Q: What does r2SCAN give for barium squarate (BaC4O4) in I4/mcm, no. 140?
A: The electron mass (in the ab plane) is 11 m_e and the electron mass (along c) is 1.9 m_e.

Task: estimate the r2SCAN+rVV10 result for BaAgBSe3 in C2/m, no. 12.
Answer: mean Bader basin volume (Ag) 22.4 Å³, mean Bader basin volume (Ba) 27.5 Å³, mean Bader basin volume (B) 7.9 Å³ and mean Bader basin volume (Se) 31.5 Å³

Q: What does r2SCAN give for SrAl4 in I4/mmm?
A: The permittivity at 633 nm (ε1) is 5.0 and the permittivity at 633 nm (ε2) is 33.

Q: What does r2SCAN give for Nb2Pd9Ga in P4/mmm?
A: The mean Bader charge (Nb) is 1.50 e, the mean Bader charge (Pd) is -0.40 e and the mean Bader charge (Ga) is 0.59 e.

Task: estimate the r2SCAN result for NaCuAsO4 in P21/c, no. 14.
Answer: elastic constant (C44) 55.2 GPa, elastic constant (C55) 38.5 GPa, elastic constant (C66) 38.1 GPa, elastic constant (C15) 6.2 GPa, elastic constant (C25) 4.9 GPa and elastic constant (C35) 0.0 GPa

Q: What does r2SCAN+U give for Na4NiSeO6 in C2, no. 5?
A: The computed least direct gap is 2.19 eV.

Q: What does HSE06 give for Na2ZnRh2O6 in C2/m, no. 12?
A: The sizes of the largest moments within atomic spheres (Rh) is 0.57 μB.

Q: What does r2SCAN+U shifted to the HSE06 gap give for Ac2CdMnO6 in C2/m, no. 12?
A: The onset of direct absorption at 1 per μm is 3.45 eV, the computed onset above band gap is 0.17 eV, the onset of direct absorption at 10 per μm is 3.65 eV, the direct absorption at 589 nm is 0.00 per μm and the efficiency of an ideal solar cell 0.5 μm thick by direct absorption is 1.4 %.

Q: What does r2SCAN give for FePd4ZnGa2 in P4/mmm, no. 123?
A: The net moment is 0.0 μB/atom.

Task: estimate the r2SCAN result for Ba3Au2 in R-3c, no. 167.
Answer: states at the Fermi level per eV per atom of its element (Ba 5d) 0.67 and states at the Fermi level per eV per atom of its element (Au 5d) 0.020

Q: What does r2SCAN+rVV10 give for BiGaV2S6 in P21/m, no. 11?
A: The electron mass (along b) is 2.5 m_e.

Task: estimate the r2SCAN result for Ag2GaGeS4 in I-4, no. 82.
Answer: band centre from the Fermi level (filled shells, Ge 4s) -8.56 eV, electrons per atom (filled shells, Ge 4p) 1.9, electrons per atom (filled shells, S 3p) 4.7 and band centre from the Fermi level (filled shells, S 3p) -4.27 eV

Task: estimate the r2SCAN result for Cu2GeO3 in Cc.
Answer: distance to the next valence band 0.07 eV

Task: estimate the r2SCAN result for SrLa2Sc2O7 in I4/mmm, no. 139.
Answer: gap slope with pressure 4.8 meV/GPa, computed gap slope with log volume -0.70 eV, computed least direct gap slope with log volume 0.95 eV and hydrostatic bulk modulus 148 GPa

Task: estimate the r2SCAN result for Ba6Al5N in R-3c.
Answer: volume 34 Å³/atom

Task: estimate the r2SCAN+U result for spinel LiFeCr4O8.
Answer: energy above hull 0.0 meV/atom and density 4.65 g/cm³

Task: estimate the r2SCAN result for CuScW2O8 in P-1, no. 2.
Answer: elastic constant (C44) 52.5 GPa, elastic constant (C55) 81.3 GPa, elastic constant (C66) 58.2 GPa, elastic constant (C14) 11.2 GPa, elastic constant (C15) -9.4 GPa and elastic constant (C16) -27.0 GPa

Q: What does r2SCAN give for MgCdS2 in P3m1?
A: The energy above hull is 16 meV/atom, the cohesive energy is 3.40 eV/atom and the density is 3.47 g/cm³.

Q: What does r2SCAN give for La3Pt4Ge2 in C2/m, no. 12?
A: The states at Fermi level with spin-orbit coupling is 0.57 per eV per atom.

Task: estimate the r2SCAN+rVV10 result for Rb3CrNp3Se8 in R-3m, no. 166.
Answer: net moment 0.9 μB/atom

Task: estimate the r2SCAN result for Mg2PdAl in P63/mmc.
Answer: width of hyperbolic range 0.51 eV and mean interband ε2 from 800 to 2500 nm 18

Task: estimate the HSE06 result for CoRuF6 in R-3, no. 148.
Answer: computed band gap 2.4 eV

Task: estimate the r2SCAN result for Mg8Ni2In in C2/m, no. 12.
Answer: mean Bader basin volume (Mg) 8.0 Å³, mean Bader basin volume (Ni) 47.2 Å³ and mean Bader basin volume (In) 50.0 Å³

Task: estimate the r2SCAN result for TaNb6Ir in Cmmm, no. 65.
Answer: states at the Fermi level per eV per atom of its element (Ta 5d) 0.83, states at the Fermi level per eV per atom of its element (Nb 4d) 0.70 and states at the Fermi level per eV per atom of its element (Ir 5d) 0.30